[LDA] V₃Mo₂Rh intermetallic (space group P4/mmm), (110) slab, 8.6 Å film (remark: doubtful: it includes the strain energy of another functional's geometry): surface energy per unit area = 3.06 J/m2
[GGA-PBEsol] Mo2GaC MAX phase (space group P63/mmc), F substituting for C, 1 in 8: ΔE_sub = 1.00 eV
[r²SCAN] TaRuSi (space group P21/m), (010) surface, 3.7 Å film: surface energy per unit area = 2.61 J/m2
[r²SCAN] GaBN2 (space group P3m1), (11-20) surface, 8.6 Å film: valence band maximum below the vacuum level = 5.35 eV
[PBEsol+DMFT] barium lanthanum iron oxide BaLaFeO₄ (space group I4mm): max. long-lived d moment (PM state) = 4.630 μB, maximum short-time (τ = 0) d-shell moment = 4.664 μB
[r²SCAN+rVV10] CoNi (space group Pnma), (001) surface, 9.9 Å film: magnetic moment = 1.33 μ_B/atom
[HSE] Cs₂SnCl₂At₂ (space group I4/mmm), (100) slab, 13.9 Å film: surface energy per unit area = 0.12 J/m2
[GGA-PBEsol] Fr₂HgF₂Cl₂ (space group I4/mmm), (100) slab, 12.4 Å film: calculated band gap E_g = 1.99 eV
[BEEF-vdW] BaIrIn₂ intermetallic (space group Cmcm), (001) slab, 8.1 Å film: vacuum work function = 3.67 eV
[r²SCAN] BaSrZnP2 (space group Cmc21), (110) surface, 8.2 Å film: surface energy per unit area = 0.80 J/m2
[v2-sregTM] Ba2TaS2Se2 (space group I4/mmm), (100) surface, 11.9 Å film: vacuum work function = 3.37 eV
[HSE] CuNiSbS3 (space group P212121), (001) surface, 12.1 Å film: valence band maximum below the vacuum level = 5.75 eV